With r2SCAN+rVV10, we obtain for InN(0001)A with a Li₃P(0001) overlayer a work of separation of 1.90 J/m² and a shortest distance across of 2.02 Å.

With r2SCAN+rVV10, we obtain for R-3 CaSnO3(10-14) on F-43m GaAs(110) a work of separation of 1.29 J/m², a shortest distance across of 1.90 Å and an interface dipole of -0.547 eV.

With r2SCAN+rVV10, we obtain for BaNiF₆(112̄0) with a SrSi₆N₈(100) overlayer a work of separation of 2.75 J/m², a shortest distance across of 1.59 Å and an interface dipole of -0.636 eV.

With r2SCAN+rVV10, we obtain for SnO₂(100) with a NaInS₂(101̄4) overlayer a work of separation of 0.457 J/m², a shortest distance across of 2.32 Å and an interface dipole of -0.721 eV.

With r2SCAN+rVV10, we obtain for monoclinic MoO₂(101̄) with a Mo₅Si₃(101) overlayer a work of separation of 2.87 J/m², a shortest distance across of 1.78 Å and a contact potential of -0.544 eV.

With r2SCAN+rVV10, we obtain for P-3m1 TiSe2(0001) on I4/mcm TiSb2(112) a work of separation of 0.566 J/m², a shortest distance across of 2.66 Å and a contact potential of 1.07 eV.

Calculations on Ti₂N(110) with a CoB(001) overlayer with r2SCAN+rVV10 yield a work of separation of 4.96 J/m², a shortest distance across of 2.20 Å and a contact potential of 1.59 eV.

With r2SCAN+rVV10, we obtain for TiC(100) with an YAg(110) overlayer a work of separation of 2.48 J/m², a shortest distance across of 2.25 Å and a contact potential of -1.21 eV.